{"formula": "C–Ge pair (neutral atoms, isolated)", "case": "lowest state identified, spin-unrestricted SCF", "xc": "scalar-relativistic MP2", "remark": "unlike r2SCAN's", "N↑ − N↓ at 1.5 Å separation": 0.00}
{"formula": "methyl-terminated amorphous SiO2 with residual OH (2.8 Si-CH3 and 1.4 OH per nm²), a model of SiOCH", "case": "reaction O-H* + SiH(NMe2)3 → O-Si(NMe2)3* + H2 (SiH(NMe2)3 = tris(dimethylamino)silane), at a gas pressure of 10 Pa, in a 1.45 nm² simulation cell", "xc": "transition-state theory on optB88-vdW//r2SCAN+rVV10", "remark": "r2SCAN+rVV10 missed its lab check on sticking probabilities; one patch of a glass that a learned potential made; the slab may have a lower form; with estimated vibrations", "log10 k_fwd (k_fwd in s⁻¹, adsorbed reactant) at 250 °C": -5.3}
{"formula": "2H-WSe2", "case": "manganese-for-tungsten substitution (Mn_W)", "xc": "hybrid DFT (HSE06)", "dNN(Mn–Se) at q = -2 [Å]": 2.42, "distance of the Mn atom from the lattice site, charge -2 [Å]": 0.25}
{"formula": "stack of HfO2/SiO2 on Si0.5Ge0.5(001) strained to Si", "case": "interface 4, the lower (001) face of Si0.5Ge0.5 against SiO2", "xc": "hybrid DFT (HSE06)", "remark": "one small model of the interface; the alloy is an ordered stand-in; this method missed its lab check", "VBM difference, Si0.5Ge0.5 minus amorphous SiO2 [eV]": 4.29, "conduction band offset, EC(a-SiO2) − EC(Si0.5Ge0.5) [eV]": 2.45}
{"formula": "gas-phase dissociation GeMe(vinyl)⁺ → GeMe⁺ + C2H3", "xc": "ωB97M-V//ωB97X-D3(BJ)", "remark": "not checked against measurements", "E_diss at 0 K [eV]": 2.24}
{"formula": "P–P pair (neutral atoms, isolated)", "case": "lowest-energy electronic solution found, head-on encounter, energy as ECM", "xc": "scalar-relativistic PBE0", "remark": "not checked against measurements", "minimum internuclear distance at a collision energy of 1 eV [Å]": 1.484, "minimum internuclear distance at a collision energy of 3 eV [Å]": 1.439, "minimum internuclear distance at a collision energy of 10 eV [Å]": 1.330, "minimum internuclear distance at a collision energy of 30 eV [Å]": 1.157, "minimum internuclear distance at a collision energy of 100 eV [Å]": 0.878, "minimum internuclear distance at a collision energy of 300 eV [Å]": 0.626}
{"formula": "4H-SiC", "case": "iron-for-silicon substitution (Fe_Si), 4H polytype, charge +1, spin 3/2, on the hexagonal site of Si, about C3v symmetry, nucleus: Si with 4 C at 1.87 to 1.91 Å, 3.09 Å from the atom with the most spin, mean of 6 alike", "xc": "hybrid DFT (HSE06)", "remark": "the ground state is unsure; the isotropic part lacks core polarization", "A_iso(²⁹Si) [MHz]": -9.90, "silicon-29 dipolar hyperfine coupling constant (A∥ − A_iso)/2 [MHz]": -0.67}
{"formula": "Cu at an Ta site in a-Ru50Ta50", "case": "averaged over sites", "xc": "DFT (r2SCAN)", "remark": "not checked against measurements; a learned potential made the glass; only 2 sites gave a value; sites were chosen for an easy hop of the host's atom", "solute–vacancy binding energy for an adjacent Ta vacancy (positive = attraction) [eV]": 0.01, "jump barrier into an adjacent tantalum vacancy [eV]": 0.54}
{"formula": "the gas-phase reaction InF2(OH) → InF(OH) + F", "xc": "PBE0-D3(BJ)", "remark": "not checked against measurements", "bond-breaking enthalpy at 298 K [kJ mol⁻¹]": 418.8, "reaction entropy ΔSr (298 K, 1 bar) [J/(mol K)]": 132}
{"formula": "gas-phase dissociative ionization e⁻ + ScCl2(OiPr) → ScCl(OiPr)⁺ + Cl + 2 e⁻", "xc": "PBE0-D3(BJ)//ωB97X-D3(BJ)", "remark": "not checked against measurements", "thermochemical threshold at 0 K [eV]": 11.40}
{"formula": "diamond (111) face with all other surface sites capped by H atoms", "case": "reaction C2H4(g) → C2H4* (addition to dangling bonds; one C atom bonds to each site) at two neighbouring top atoms (bare C and bare C), 0.88 nm² surface cell", "xc": "RPBE//r2SCAN+rVV10", "remark": "not checked against measurements; a structure isn't fully relaxed; its electronic state is in doubt", "reaction energy ΔE, separated reactants → product [eV]": -2.98}
{"formula": "C substituting for Se in free-standing monolayer 1T-HfSe2", "xc": "dielectric-dependent range-separated hybrid r2SCAN", "remark": "depends on the cell's size; one charge is never the lowest in HSE06 (negative U); a charge is only barely stable; such values missed their lab check", "(0/−) charge transition level above the VBM [eV]": 0.77, "(0/−) charge transition level below the CBM [eV]": 1.29, "position of the 0/-1 defect transition level relative to E_vac [eV]": -5.72}
{"formula": "Al2O3", "case": "PKA on the O sublattice, corundum, PKA CN = 4 (Al), N = 190 atoms, T = 0 K, impulse ~3° off [10-10] and 39° off a PKA→ligand vector, impact parameter b = 0.2 Å for the O atom 2.9 Å ahead", "xc": "r2SCAN molecular dynamics", "remark": "this method missed its lab check in oxides; from the kinematics of one head-on collision with a free atom", "minimum xenon ion kinetic energy to reach the recoil threshold for any stable defect [eV]": 139, "electron beam energy threshold for any lasting displacement damage [keV]": 303}
{"formula": "gaseous AuCl", "case": "name: gold monochloride", "xc": "PBE0-D3(BJ)//ωB97X-D3(BJ)", "remark": "not checked against measurements; includes a large, rough spin-orbit shift", "vertical IP [eV]": 10.27, "AIE [eV]": 10.27}
{"formula": "the reaction Mo(NH2)F2* → Mo(NH)F2* + H* on Mo/N-terminated β-Mo2N(001)", "xc": "r2SCAN+rVV10//rev-vdW-DF2", "remark": "this method puts whole depositions too far uphill", "ΔE_rxn (species adsorbed separately) [eV]": -0.03}
{"formula": "gas-phase reaction GaMe2(OiPr) + HF → GaMeF(OiPr) + CH4", "xc": "CCSD(T)//PBE0-D3(BJ)", "remark": "not checked against measurements; the barrier from the reactants' complex may be much higher", "single-step enthalpy of the transition state relative to separated reactants at 298 K [kJ mol⁻¹]": 40.7}
{"formula": "amorphous multicomponent oxide with In, Ga and Zn cations in a mole ratio of 10:1:1", "case": "O atom (bonded to 4 In; 2.87 Å from the defect) at interstitial H (charge +1; as a hydroxyl; nearest metals Zn at 2.2 Å, In at 2.6 Å, In at 2.7 Å, In at 2.8 Å and In at 2.9 Å)", "xc": "LAK on r2SCAN geometries", "remark": "such values missed their lab check; a learned potential made the glass", "¹⁷O quadrupole coupling C_Q (eQV_zz/h) [MHz]": 3.39}
{"formula": "amorphous multicomponent oxide with In, Ga and Zn cations in a mole ratio of 1:2:1", "case": "O atom (neighbours Ga at 1.83 Å (which has 4 O), Zn at 1.89 Å (4 O), In at 2.05 Å (5 O)), defect-free quenched configuration #2, spectral broadening 1 eV, measured ZnO peak used as the energy calibration standard", "xc": "r2SCAN with a full core hole", "remark": "not checked against measurements; a learned potential made the glass", "O K-edge XANES peak height (absolute cross section, peak 1 of 4) [Mb]": 0.51, "O K-edge XANES peak height (absolute cross section, 2nd of 4 peaks) [Mb]": 0.99, "O K-edge XANES intensity at the top of peak 3 of 4 (as a cross section) [Mb]": 0.90, "O K-edge XAS intensity at the top of peak 4 of 4 (as a cross section) [Mb]": 0.49}
{"formula": "Na", "sg": "P63/mmc", "case": "r2SCAN structure", "xc": "PBEsol + Boltzmann transport with a constant mean free path", "remark": "the same calculation in r2SCAN missed its lab check", "apparent carrier concentration from the magnitude of the mean Hall coefficient at 295 K [×10²² cm⁻³]": 2.65, "μ_Hall/ℓ (T = 295 K, MFP ℓ in nm) [cm²/Vs]": 1.65}
{"formula": "Zn–Kr pair (neutral atoms, isolated)", "case": "lowest-energy electronic solution found, head-on encounter, energy as ECM", "xc": "scalar-relativistic ωB97M-V", "remark": "not checked against measurements", "minimum internuclear distance at a collision energy of 1000 eV [Å]": 0.596, "minimum internuclear distance at a collision energy of 3000 eV [Å]": 0.414}
{"formula": "(Ca, Si)-codoped w-AlN with Ca on 25% and Si on 25% of cation sites", "case": "relaxed lattice parameters and positions (zero stress), one Al24Ca12Si12N48 SQS, no configurational averaging", "xc": "DFT (PBEsol)", "√(C33^D/ρ) [km s⁻¹]": 9.11}
{"formula": "O vacancy that has trapped two H in amorphous In–Ga–Zn oxide of composition In:Ga:Zn = 3:1:1", "xc": "hybrid DFT (HSE06)", "remark": "a learned potential made the glass; not checked against measurements", "site-to-site standard deviation of the H incorporation energy into the vacancy from H2 gas, per H, q = 0 (empty) and q = 0 (filled), EF at the CBM [eV]": 0.19, "site-to-site standard deviation of the H incorporation energy into the vacancy from H2 gas, per H, q = +2 (empty) and q = 0 (filled), EF at the CBM [eV]": 0.38}
{"formula": "clean Ru(0001)", "case": "C atom (bonded to 2 H and 2 C; 3.4 Å above the adsorbate-free surface's top heavy atom) of intact adsorbed HexSH, coverage 0.99 × 10¹⁴ cm⁻²", "xc": "r2SCAN+rVV10", "remark": "at best metastable, as a reacted form is lower", "d_C-H [Å]": 1.10, "C–C bond length [Å]": 1.52}
{"formula": "aqueous Si(OH)3-OSi(OH)3 + F⁻ reaction (Si–O cleavage, SiO2 cluster model)", "case": "1 further explicit water, etchant at 1 mol/L, associative path", "xc": "ωB97M-V/SMD//B3LYP-D4", "remark": "this method missed its lab check; with so few waters the separated reactants lie too high, so the etchant seems too reactive", "complexation free energy at 25 °C (reactant complex minus separated reactants) [kJ mol⁻¹]": -37.7, "ΔG of TS1 for Si-F bond formation at 25 °C with respect to the separate reactants [kJ mol⁻¹]": -11.5, "ΔG(INT) vs. separated reactants (adduct, 25 °C) [kJ mol⁻¹]": -26.3, "G_rel(TS2) at 25 °C (Si–O bond rupture, isolated reactants = 0) [kJ mol⁻¹]": 9.7, "G(product complex) − G(separated reactants) at 25 °C [kJ mol⁻¹]": -11.0}
{"formula": "the reaction Mo(acac)3* → Mo(CH3C(O)CC(CH3)O)(acac)2* + H* on Mo(110)", "case": "acac: acetylacetonate", "xc": "harmonic transition-state theory on RPBE//rev-vdW-DF2", "log10 k_fwd (s⁻¹) at 200 °C": 8.0, "log10 k_fwd (s⁻¹) at 300 °C": 9.0, "log10 k_fwd (s⁻¹) at 400 °C": 9.7, "log10 of the reverse rate constant in s⁻¹ at 300 °C, per site at unit coverages": 8.1, "log10 of the reactive sticking probability at 300 °C": 0.0}
{"formula": "2H-AlN", "case": "carbon at an interstitial site (C_i), ground-state configuration in each charge state", "xc": "DFT (r2SCAN)", "remark": "not checked against measurements", "relaxation volume at charge +1, Fermi level at the top of the valence band [Å3]": 13.4, "Ω_rel for q = +1 with EF at the conduction-band minimum [Å3]": 20.2, "strain derivative of the defect formation energy, dE_f/dε, for biaxial tension in the (001) plane, q = +1, EF at the VBM [meV/%]": -157, "dE_f/dε for uniaxial stress ∥ [100] (ε > 0 in tension, q = +1, EF = E_VBM, min. over orientations) [meV/%]": -70, "max ∂E_form/∂ε for [100] uniaxial stress, tension positive, maximum taken over orientations, charge state q = +1, εF = VBM [meV/%]": -29}
{"formula": "the reaction MoBr* → Mo* + Br* on Si-terminated Mo5Si3(110)", "xc": "RPBE//rev-vdW-DF2", "remark": "the barrier may be too low, as DFT didn't follow the whole path", "activation energy (Ea) relative to the adsorbed reactant state [eV]": 1.15}
{"formula": "the gas-phase reaction Al(iPr-amd)Cl2 → Al(CH3CH(CH3)NC(CH3)NCHCH3)Cl2 + CH3", "case": "iPr-amd: N,N'-diisopropylacetamidinate", "xc": "ωB97M-V//PBE0-D3(BJ) in PySCF", "remark": "not checked against measurements", "ΔHr(T = 298 K) [kJ mol⁻¹]": 331.3}
{"formula": "InGaZnO4 with an amorphous structure", "case": "metal atom (of those within 4 Å) whose 1s level changes most at an O vacancy (charge +2)", "xc": "LAK on r2SCAN geometries", "remark": "such values missed their lab check, which had only other elements; a learned potential made the glass; some sites include a lasting rearrangement of the glass", "site-averaged magnitude of C_Q for ¹¹⁵In (21 sites with In in that position) [MHz]": 259, "¹¹⁵In quadrupole coupling e²qQ/h (C_Q), smallest magnitude among 21 sites occupied by In [MHz]": 139, "maximum magnitude of the ¹¹⁵In quadrupolar coupling constant C_Q over 21 In sites [MHz]": 389, "1σ spread in the magnitude of C_Q(¹¹⁵In) across 21 In sites [MHz]": 83, "¹¹⁵In C_Q magnitude (mean of the 8 sites with 4 O neighbors) [MHz]": 300, "¹¹⁵In C_Q magnitude (mean of the 13 sites with 5 O neighbors) [MHz]": 233}
{"formula": "polar orthorhombic Hf0.5Zr0.5O2 (space group Pca2_1) with 6.25% of the cations replaced by Sc and 3.12% by W", "case": "zero stress, single Zr15Hf14Sc2WO64 SQS, single domain, axis 1 ∥ long axis, axis 3 ∥ P (fluorite reference)", "xc": "r2SCAN+rVV10", "remark": "not checked against measurements", "piezoelectric tensor component e33 [C m⁻²]": -1.58, "piezoelectric tensor component e31 [C m⁻²]": -1.93, "piezoelectric tensor component e32 [C m⁻²]": -1.73, "piezoelectric tensor component e15 [C m⁻²]": -0.30, "piezoelectric tensor component e24 [C m⁻²]": 0.66}
{"formula": "the gas-phase dissociative electron attachment e⁻ + Ge(OH)(hfac) → Ge(hfac) + OH⁻", "case": "hfac: hexafluoroacetylacetonato", "xc": "r2SCAN-D4//ωB97X-D3(BJ)", "remark": "not checked against measurements", "thermochemical threshold at 0 K [eV]": 2.10}
{"formula": "wurtzite GaN", "case": "beryllium-for-gallium substitution next to hydrogen at an interstitial site (Be_Ga–H_i), charge state 0, C_3v symmetry", "xc": "PBEsol at r2SCAN's lattice", "d(H–N) at the defect [Å]": 1.026, "H···N distance from the defect H atom to the nearest acceptor it points toward [Å]": 2.479, "average distance between the defect Be atom and 3 neighboring N atoms [Å]": 1.708}